Computed values

La$_2$CuZnSi$_2$ in P$\bar{6}$m2, (11$\bar{2}$0)-oriented surface, 6.2 Å thick layer
functional: r2SCAN
mean distance to the closest neighbouring atom: 2.593 Å
vertical distance between the film's topmost and bottommost nuclei: 4.280 Å
minimum nearest-neighbour distance: 2.308 Å

ordered In$_{0.6}$Al$_{0.4}$As$_{0.2}$Sb$_{0.8}$ in I$\bar{4}$m2, (100)-oriented surface, 6.7 Å thick layer
functional: HSE06
mean distance to the closest neighbouring atom: 2.689 Å
vertical distance between the film's topmost and bottommost nuclei: 5.184 Å
minimum nearest-neighbour distance: 2.455 Å

Zr$_2$Pt$_3$Se$_{10}$ in C2/m, 2D form, 2-layer-thick film
functional: r2SCAN+D3(BJ)
mean distance to the closest neighbouring atom: 2.560 Å
vertical distance between the top and bottom atoms: 9.354 Å
mean interlayer distance: 5.974 Å

RuIr$_2$Cu$_2$Al$_4$ in I$\bar{4}$m2, (100)-oriented surface, 6.1 Å thick layer
functional: r2SCAN
mean distance to the closest neighbouring atom: 2.401 Å
vertical distance between the film's topmost and bottommost nuclei: 5.281 Å
minimum nearest-neighbour distance: 2.308 Å

ordered In$_{0.6}$Ga$_{0.4}$Te in I4/mmm, (001)-oriented surface, 15.0 Å thick layer
functional: r2SCAN
mean distance to the closest neighbouring atom: 3.020 Å
vertical distance between the film's topmost and bottommost nuclei: 12.59 Å
minimum nearest-neighbour distance: 2.946 Å

Ag4CuIn in P3m1, (11-20) surface, 7.3 Å film
functional: r2SCAN
mean distance to the closest neighbouring atom: 2.698 Å
vertical distance between the film's topmost and bottommost nuclei: 6.638 Å
minimum nearest-neighbour distance: 2.440 Å

SrMgSn in Pnma, (010)-oriented surface, 7.3 Å thick layer
functional: r2SCAN
mean distance to the closest neighbouring atom: 3.060 Å
vertical distance between the film's topmost and bottommost nuclei: 5.211 Å
minimum nearest-neighbour distance: 2.880 Å

Ni$_2$CuIn$_2$, film, in (11$\bar{2}$0) orientation,, thickness t ≈ 8 Å (ordered-cell indices), Sn substitution at the outermost In sites
functional: PBEsol
mean distance to the closest neighbouring atom: 2.486 Å
vertical distance between the top and bottom atoms: 6.861 Å
nearest-neighbor distance between a substituted site and the rest of the film: 2.482 Å

ordered TaW$_{4.5}$Mo$_{0.5}$, film, in (10$\bar{1}$0) orientation,, ~8 Å thick ({211} of the parent cubic lattice), outermost W replaced by Re
functional: PBEsol
mean distance to the closest neighbouring atom: 2.575 Å
vertical distance between the top and bottom atoms: 6.337 Å
nearest-neighbor distance between a substituted site and the rest of the film: 2.499 Å

TiW$_3$N$_4$ in Imm2, (100)-oriented surface, 5.7 Å thick layer
functional: r2SCAN
mean distance to the closest neighbouring atom: 2.061 Å
vertical distance between the film's topmost and bottommost nuclei: 4.176 Å
minimum nearest-neighbour distance: 2.000 Å

MgScS$_2$ in R$\bar{3}$m, (11$\bar{2}$0)-oriented surface, 10.8 Å thick layer
functional: r2SCAN
mean distance to the closest neighbouring atom: 2.537 Å
vertical distance between the film's topmost and bottommost nuclei: 9.160 Å
minimum nearest-neighbour distance: 2.501 Å

BeZnTe$_2$ in I$\bar{4}$2d, (110)-oriented surface, 6.2 Å thick layer
functional: HSE06
mean distance to the closest neighbouring atom: 2.439 Å
vertical distance between the film's topmost and bottommost nuclei: 4.690 Å
minimum nearest-neighbour distance: 2.360 Å

NbRhNi in Amm2, (100)-oriented surface, 17.3 Å thick layer
functional: r2SCAN
mean distance to the closest neighbouring atom: 2.584 Å
vertical distance between the film's topmost and bottommost nuclei: 15.51 Å
minimum nearest-neighbour distance: 2.518 Å

SrPdSi in P2$_1$3, (001)-oriented surface, 13.0 Å thick layer
functional: r2SCAN
mean distance to the closest neighbouring atom: 2.591 Å
vertical distance between the film's topmost and bottommost nuclei: 11.63 Å
minimum nearest-neighbour distance: 2.289 Å

MgLaPd4In2 in R-3m, (11-20) surface, 4.5 Å film
functional: r2SCAN
mean distance to the closest neighbouring atom: 2.675 Å
vertical distance between the film's topmost and bottommost nuclei: 3.059 Å
minimum nearest-neighbour distance: 2.576 Å

ordered PbS$_{0.5}$Se$_{0.5}$ in P4/nmm, (101)-oriented surface, 12.3 Å thick layer
functional: HSE06
mean distance to the closest neighbouring atom: 2.795 Å
vertical distance between the film's topmost and bottommost nuclei: 11.35 Å
minimum nearest-neighbour distance: 2.626 Å

ordered Pt$_2$Ge$_{0.2}$Si$_{0.8}$ in C2/m, (100)-oriented surface, 10.2 Å thick layer
functional: r2SCAN
mean distance to the closest neighbouring atom: 2.442 Å
vertical distance between the film's topmost and bottommost nuclei: 8.199 Å
minimum nearest-neighbour distance: 2.394 Å

FeCo$_5$Al$_6$ in Cmmm, (010)-oriented surface, 12.0 Å thick layer
functional: r2SCAN
mean distance to the closest neighbouring atom: 2.422 Å
vertical distance between the film's topmost and bottommost nuclei: 10.09 Å
minimum nearest-neighbour distance: 2.390 Å

V2HfMoO8 in Cmm2, (010) surface, 10.0 Å film
functional: PBEsol
mean distance to the closest neighbouring atom: 1.887 Å
vertical distance between the film's topmost and bottommost nuclei: 9.378 Å
minimum nearest-neighbour distance: 1.768 Å

MgLaSn in I4/mmm, (100)-oriented surface, 9.1 Å thick layer
functional: r2SCAN
mean distance to the closest neighbouring atom: 3.128 Å
vertical distance between the film's topmost and bottommost nuclei: 6.969 Å
minimum nearest-neighbour distance: 3.041 Å

RuRh$_2$Pt in I4/mmm, (100)-oriented surface, 3.8 Å thick layer
functional: r2SCAN
mean distance to the closest neighbouring atom: 2.549 Å
vertical distance between the film's topmost and bottommost nuclei: 2.323 Å
minimum nearest-neighbour distance: 2.545 Å

Rb$_2$LiCoCl$_6$ in P$\bar{3}$m1, (11$\bar{2}$0)-oriented surface, 6.8 Å thick layer
functional: HSE06
mean distance to the closest neighbouring atom: 2.464 Å
vertical distance between the film's topmost and bottommost nuclei: 6.297 Å
minimum nearest-neighbour distance: 2.233 Å

ordered In$_{0.8}$Ga$_{0.2}$P in I$\bar{4}$, (100)-oriented surface, 18.3 Å thick layer
functional: HSE06
mean distance to the closest neighbouring atom: 2.465 Å
vertical distance between the film's topmost and bottommost nuclei: 17.81 Å
minimum nearest-neighbour distance: 2.284 Å

SrPS$_4$ in P$\bar{1}$, (110)-oriented surface, 10.8 Å thick layer
functional: HSE06
mean distance to the closest neighbouring atom: 2.194 Å
vertical distance between the film's topmost and bottommost nuclei: 8.820 Å
minimum nearest-neighbour distance: 2.000 Å

V2Mn3CoSi2 in R3m, (11-20) surface, 5.9 Å film
functional: r2SCAN
remark: doubtful
mean distance to the closest neighbouring atom: 2.375 Å
vertical distance between the film's topmost and bottommost nuclei: 4.405 Å
minimum nearest-neighbour distance: 2.286 Å

Sr2IrN2 in I4/mmm, (001) surface, 12.4 Å film
functional: r2SCAN
mean distance to the closest neighbouring atom: 2.177 Å
vertical distance between the film's topmost and bottommost nuclei: 9.955 Å
minimum nearest-neighbour distance: 1.840 Å

Y$_4$C$_2$Te, film, in (11$\bar{2}$0) orientation,, thickness t ≈ 7 Å (ordered-cell indices), S substitution at the outermost Te sites
functional: PBEsol
mean distance to the closest neighbouring atom: 2.373 Å
vertical distance between the top and bottom atoms: 5.702 Å
nearest-neighbor distance between a substituted site and the rest of the film: 2.793 Å

WMo$_2$Ru$_3$ in P$\bar{6}$m2, (11$\bar{2}$0)-oriented surface, 4.1 Å thick layer
functional: r2SCAN
mean distance to the closest neighbouring atom: 2.520 Å
vertical distance between the film's topmost and bottommost nuclei: 2.538 Å
minimum nearest-neighbour distance: 2.453 Å

Rh3Cu in R-3m, (11-20) surface, 4.0 Å film
functional: r2SCAN
mean distance to the closest neighbouring atom: 2.493 Å
vertical distance between the film's topmost and bottommost nuclei: 2.462 Å
minimum nearest-neighbour distance: 2.455 Å

K$_2$NaScF$_6$ in I4/m, (100)-oriented surface, 8.9 Å thick layer
functional: HSE06
mean distance to the closest neighbouring atom: 2.117 Å
vertical distance between the film's topmost and bottommost nuclei: 8.321 Å
minimum nearest-neighbour distance: 1.927 Å

TaNb2C3 in P4/nmm, (100) surface, 4.7 Å film
functional: r2SCAN
mean distance to the closest neighbouring atom: 2.172 Å
vertical distance between the film's topmost and bottommost nuclei: 3.178 Å
minimum nearest-neighbour distance: 2.115 Å

AuAsTe in Pnma, (001)-oriented surface, 8.6 Å thick layer
functional: PBEsol
mean distance to the closest neighbouring atom: 2.508 Å
vertical distance between the film's topmost and bottommost nuclei: 8.030 Å
minimum nearest-neighbour distance: 2.412 Å